DFT results

- vacant O site near the boundary between non-crystalline SiO2 and non-crystalline InGaZnO4, 2.2 Å into the amorphous InGaZnO4 from interface 2, at a site bonded to 1 Ga + 2 Zn: DFT-HSE06 (remark: one site in one model; one charge is only metastable; the glass itself may hold the carrier; the defect moves or rebonds away from this site; not converged with the cell's size; an unsure charge correction; a lower structure may be missing; this method missed its lab check) E_t − E_v (+2/+1), a-InGaZnO4 3.43 eV, thermodynamic transition level (+2/+1), energy below the conduction band minimum of amorphous InGaZnO4 -0.81 eV, E_t − E_v (+2/+1), a-SiO2 4.60 eV, thermodynamic transition level (+2/+1), energy below the conduction band minimum of amorphous SiO2 2.87 eV, E_t − E_v (+2/0), a-InGaZnO4 2.77 eV, thermodynamic transition level (+2/0), energy below the conduction band minimum of amorphous InGaZnO4 -0.14 eV